Computed values

Compound, Method, Remark, Energy per unit area to separate the interface into unrelaxed slabs [J m⁻²], Height of the monolayer above the substrate surface [Å], Work function Φ of the contact [eV], Sheet-induced vacuum level shift [eV]
monolayer ZrS2 on ZrN(100), r²SCAN+rVV10, -, 1.96, 2.65, 2.17, 3.03
monolayer GaS/Os (10-10) interface, r²SCAN+rVV10, the sheet didn't stay whole, 1.69, 2.12, 5.13, -0.619
monolayer ZrSe2/Os (0001) interface, r²SCAN+rVV10, the sheet didn't stay whole, 1.92, 2.30, 5.40, -0.421
monolayer InSe/Mo (111) interface, r²SCAN+rVV10, the sheet didn't stay whole, 4.28, 1.29, 4.12, 1.10
monolayer BiOCl/Ir (111) interface, r²SCAN+rVV10, -, 0.439, 2.94, 5.62, -0.723
monolayer MoTe2/Sb (0001) interface, r²SCAN+rVV10, -, 0.263, 3.65, 4.14, -0.0880
monolayer GeSe/Au (111) interface, r²SCAN+rVV10, -, 0.933, 2.74, 5.27, -0.626
monolayer WSSe (S side down)/Y (0001) interface, r²SCAN+rVV10, -, 1.91, 2.29, 3.33, 0.689